Calculated properties

[BEEF-vdW] MoRuCoAl (No. 47) (remark: doubtful: it includes the strain energy of another functional's geometry): formation energy from the elements = -0.18 eV/atom
[RPA@r2SCAN] ScSi2 (P6/mmm): formation energy from the elements = -0.26 eV/atom
[r2SCAN] ordered Sn2Se2.5S0.5 (No. 12): formation energy from the elements = -0.37 eV/atom
[LDA] YTiCl6 (No. 225): formation energy from the elements = -2.13 eV/atom
[LDA] CrN (P63mc) (remark: doubtful: it includes the strain energy of another functional's geometry): formation energy from the elements = -0.94 eV/atom; vs experimental value: CrN (Fm-3m): formation enthalpy -121 kJ/mol (298 K)
[rMS-RPBEl] Mn2FeSi (No. 123): formation energy from the elements = -0.31 eV/atom
[vdW-DF2] Pt4Cu3AgSb8 (No. 164) (remark: doubtful: it includes the strain energy of another functional's geometry): formation energy from the elements = -0.03 eV/atom
[MACE-MPA-0 (machine-learned potential)] HoAs2O4I (No. 123): formation energy from the elements = -1.74 eV/atom
[PET-OMat-S (machine-learned potential)] Zr6CrSb2 (No. 189): formation energy from the elements = -0.43 eV/atom
[r2SCAN+D3(BJ)] NbMo3S8 (No. 44): formation energy from the elements = -1.11 eV/atom
[LDA] BeCu2SiS4 (Aem2): formation energy from the elements = -0.74 eV/atom
[r2SCAN] CaIn2BaCl6 (R3): formation energy from the elements = -2.02 eV/atom